Simulation summary

Formula & Symmetry & System & Functional & Result & experiment \\
\hline
TlKH2S2 & No. 87 & - & r2SCAN & density 4.05 g/cm³; energy above competing phases 7 meV/atom; cohesive energy 2.85 eV/atom & - \\
LiBO2 & No. 62 & - & r2SCAN+rVV10 & density 2.22 g/cm³; energy above competing phases 102 meV/atom; cohesive energy 5.91 eV/atom & LiBO2 (P21/c): density 2.18 g/cm³ \\
MnPF7 & No. 74 & - & r2SCAN+U & density 2.90 g/cm³; energy above competing phases 14 meV/atom & - \\
Li7Zn2F11 (lithium zinc fluoride) & No. 1 & - & r2SCAN & density 3.42 g/cm³; energy above competing phases 32 meV/atom; cohesive energy 4.15 eV/atom & - \\
Mn2ThGeC & No. 63 & - & r2SCAN & density 8.67 g/cm³; cohesive energy 5.28 eV/atom; states at Fermi level 0.089 per eV per atom & - \\
antiperovskite AlTi3N & - & - & r2SCAN & density 4.41 g/cm³; energy above competing phases 55 meV/atom; cohesive energy 5.52 eV/atom; states at Fermi level 0.78 per eV per atom & - \\
Mo2MnB4 & Immm & - & r2SCAN & density 7.31 g/cm³; energy above competing phases 98 meV/atom; cohesive energy 5.99 eV/atom; states at Fermi level 0.36 per eV per atom & - \\
ordered Sn0.5Ge0.5Se & No. 166 & - & PBE & density 5.75 g/cm³; cohesive energy 3.35 eV/atom; states at Fermi level 0.01 per eV per atom & - \\
CsAg2TaTe4 (cesium silver tantalum telluride) & No. 3 & - & r2SCAN & density 5.32 g/cm³; cohesive energy 3.48 eV/atom & - \\
intermetallic Y2RuZn3 & No. 194 & - & r2SCAN & density 7.24 g/cm³; energy above competing phases 13 meV/atom; cohesive energy 3.57 eV/atom; states at Fermi level 0.61 per eV per atom & - \\
Sr2NI & No. 166 & ISPIN = 1 & r2SCAN+rVV10 & density 4.94 g/cm³; cohesive energy 3.88 eV/atom & - \\
Cs2LaAuCl6 (cesium lanthanum gold chloride) & No. 225 & - & r2SCAN+rVV10 & density 4.18 g/cm³; cohesive energy 3.81 eV/atom & - \\
GdCrO3 (gadolinium chromium oxide) & No. 63 & - & r2SCAN+U & density 7.72 g/cm³; energy above competing phases 89 meV/atom & GdCrO3 (perovskite, Pnma): density 7.662 g/cm³ (from unit-cell volume) \\
Ba2AuAs & P21/m & - & r2SCAN & density 6.67 g/cm³; energy above competing phases 40 meV/atom; cohesive energy 3.71 eV/atom & - \\
rhombohedral LaOF & No. 166 & - & vdW-DF3-opt2 & density 6.10 g/cm³; energy above competing phases -53 meV/atom & LaOF (phase not stated): density 6.02 g/cm³ \\
TaHfO3N & No. 4 & - & r2SCAN & density 10.46 g/cm³; energy above competing phases 52 meV/atom; cohesive energy 7.54 eV/atom & - \\
K3BiO4 (potassium bismuth oxide) & No. 13 & - & PBE & density 4.47 g/cm³; energy above competing phases 15 meV/atom; cohesive energy 3.49 eV/atom & - \\
NaInCr4Te8 (sodium indium chromium telluride) & No. 216 & - & r2SCAN & density 5.54 g/cm³; cohesive energy 3.07 eV/atom & - \\
ScTa2Co5B2 (scandium tantalum cobalt boride) & No. 127 & - & r2SCAN & density 10.40 g/cm³; energy above competing phases 95 meV/atom; cohesive energy 5.95 eV/atom & - \\
TiVSe2 (titanium vanadium selenide) & No. 164 & - & r2SCAN & density 5.75 g/cm³; cohesive energy 4.73 eV/atom; states at Fermi level 0.11 per eV per atom & - \\
MnCo3B (manganese cobalt boride) & No. 221 & - & r2SCAN & density 7.48 g/cm³; cohesive energy 4.70 eV/atom; states at Fermi level 0.506 per eV per atom & - \\
PICl6 & No. 113 & - & r2SCAN+D4 & density 2.49 g/cm³; energy above competing phases -23 meV/atom & density 2.53 g/cm³ (tetragonal, single crystal, X-ray density from lattice constants, X-ray diffraction) \\
NaBaP (sodium barium phosphide) & No. 189 & - & LAK & density 3.68 g/cm³; energy above competing phases -67 meV/atom & - \\
Tl2U2O7 (thallium uranium oxide) & No. 12 & - & r2SCAN & density 8.27 g/cm³; cohesive energy 5.82 eV/atom & - \\
LiCaSn & P-6m2 & - & r2SCAN & density 3.67 g/cm³; energy above competing phases -4 meV/atom; cohesive energy 2.95 eV/atom; states at Fermi level 0.34 per eV per atom & - \\
Cu3TeS3Cl & No. 160 & - & r2SCAN+rVV10 & density 4.75 g/cm³; energy above competing phases 19 meV/atom; cohesive energy 3.50 eV/atom & - \\
CsPb2InO6 (cesium lead indium oxide) & No. 71 & - & r2SCAN+rVV10 & density 6.97 g/cm³; energy above competing phases 26 meV/atom; cohesive energy 4.03 eV/atom & - \\
YBO3 & No. 167 & - & r2SCAN+U & density 4.13 g/cm³; energy above competing phases 33 meV/atom & - \\
BaMgO2 (barium magnesium oxide) & No. 152 & - & r2SCAN+rVV10 & density 4.79 g/cm³; energy above competing phases 68 meV/atom; cohesive energy 5.30 eV/atom & - \\
pyrochlore AlF3 & - & - & PBE & density 2.40 g/cm³; energy above competing phases 3 meV/atom; cohesive energy 5.25 eV/atom & AlF3 (R-3c): density 3.197 g/cm³ (293 K), cohesive energy 2067.5 kJ/mol, or 5.3571 eV per atom (298 K, enthalpy of atomisation at 298.15 K) \\
BaB2O3F2 & No. 157 & - & r2SCAN & density 4.67 g/cm³; energy above competing phases 16 meV/atom; cohesive energy 6.28 eV/atom & - \\
ZrReSi & P-62m & - & PBE & density 10.45 g/cm³; cohesive energy 6.97 eV/atom; states at Fermi level 0.27 per eV per atom & - \\